First-principles data

With PET-MAD-S 1.6 (machine-learned potential), we obtain for In5GaAs3Bi3 (#156) a ΔHf of -0.2 eV atom⁻¹.